Calculated properties

CuBe (R-3m), spin-orbit: if heavy by isotropic Eliashberg theory in r2SCAN → superconducting temperature by isotropic Eliashberg theory in r2SCAN, with any correction for spin-orbit coupling 0.5 K
Cd1 Si1 Te3 (P-31m), spin-orbit: if heavy by Eliashberg theory (on r2SCAN's linear response, with PBEsol's spin-orbit correction) (remark: relaxed again to a c axis 9% longer than its try's) → superconducting temperature by isotropic Eliashberg theory in r2SCAN, with any correction for spin-orbit coupling 0.5 K, superconducting temperature by anisotropic Eliashberg theory in r2SCAN, with any correction for spin-orbit coupling 0.6 K, electron-phonon coupling λ in r2SCAN, with any correction for spin-orbit coupling 0.52, Sommerfeld coefficient γ in r2SCAN, with any correction for spin-orbit coupling 11.32 mJ/(mol K²)